- CoIrRuNb [Pmmm, No. 47], under 4.5 GPa: r²SCAN lattice constant a 3.746 Å, lattice constant b 3.773 Å, lattice constant c 3.835 Å, density 13.64 g/cm³, mean distance to the nearest neighbour 2.658 Å, shortest distance from Ru to its first shell of neighbours 2.658 Å